[transition-state theory on r²SCAN+rVV10 (no better than guessing on published processes)] pristine W(110) compared to a-SiO2 with a surface OH density of 4.1 per nm², initial uptake of dichlorobis(cyclopentadienyl)hafnium after the inhibitor (dimethylamino)trimethylsilane (100 Pa; a layer with a one-molecule gap in each cell wherever it stays), precursor at 10 Pa (remark: this method missed its lab check on sticking probabilities; first steps on ideal surfaces, not a film's selectivity; one patch of a glass that a learned potential made; the reference surface relaxed to a lower form; the slab has a lower form; this approach missed its lab check on selectivity; uptake on SiO2 may be too high; uptake on W(110) may be too high): log10 of the relative uptake rate on W(110) versus SiO2 at 150 °C = 14.5, log10 of the relative uptake rate on W(110) versus SiO2 at 250 °C = 12.6